LiPd3 (space group Pm-3m, cubic), (111) face, 9.0 Å slab
functional: DFT (LDA)
remark: doubtful: it includes the strain energy of another functional's geometry
surface formation energy: 1.57 J/m^2

Mo3WSe6Te2 (space group P3m1, trigonal), neutral Te-site vacancy (V_{Te}) (site 2 of 2), pure-element reservoirs, 36-atom supercell
functional: PBE+D3(BJ)
E_form: 2.30 eV

GeTiO3, Al-on-Ge substitution (Al_{Ge}) in a sheet, 1 out of 6
functional: SCAN
remark: doubtful: it includes the strain energy of another functional's geometry
substitutional energy: -2.44 eV

Cr2Ta (space group Fd-3m, cubic), Ti-on-Ta substitution (Ti_{Ta}), Ti doping level: 25%
functional: DFT (PBE)
a-axis length: 6.909 Å
average nearest-neighbor distance at the 16-coordinate dopant site: 2.889 Å
volume change per atom: -0.868 %

MoW2 (space group P-3m1, trigonal)
functional: PET-OMAD-S (machine-learned potential)
atomic volume: 15.6 Å³ per atom

Nb2LiNaO6 (space group R3, rhombohedral), neutral Li-on-Nb antisite defect (Li_{Nb}) (site 1 of 2), pure-element reservoirs, 40-atom supercell
functional: vdW-DF-cx
remark: doubtful: it includes the strain energy of another functional's geometry
E_form: 11.71 eV

tetragonal Fe2As (space group P4/nmm), (100) surface, 7.3 Å film
functional: DFT (PBE)
vacuum work function: 4.54 eV

alpha-RbC2N3, neutral Rb-site vacancy (V_{Rb}), 24-atom supercell
functional: DFT (PBE)
total spin moment ms of the cell: 1 μ_B
maximum site-projected spin moment: 0.099 μ_B

TaFeBa2O6 (space group P4/mmm, tetragonal), neutral Ba-site vacancy (V_{Ba}), 30-atom supercell
functional: r2SCAN+rVV10
remark: not the ground state
DOS within ~0.4 eV of EF: 0.108 states/eV per atom
spin polarisation near the Fermi level: 57.30 %
total spin moment ms of the cell: 13.02 μ_B
maximum site-projected spin moment: 3.892 μ_B

Ag3Ta (space group Pm-3m, cubic)
functional: SevenNet-l3i5 (machine-learned potential)
atomic volume: 17.9 Å³ per atom

Nb2O5 (space group Pmmn, orthorhombic), (010) face, 19.3 Å slab
functional: r2SCAN+D3(BJ)
electron affinity χ: 4.46 eV
experiment: Nb2O5 (phase not stated): electron affinity 4.25 eV

WMo2Si6 (space group C222)
functional: DFT (LDA)
a-axis length: 4.564 Å
cell parameter along the b axis: 7.899 Å
lattice parameter c: 6.556 Å
crystallographic density Dx: 7.647 g/cm^3
average distance from each atom to its closest neighbor: 2.544 Å
shortest interatomic contact: 2.535 Å